Simulation summary

crystal; symmetry; functional; bulk modulus −V(∂P/∂V) [GPa]
V8Rh; I4/mmm; r2SCAN meta-GGA; 205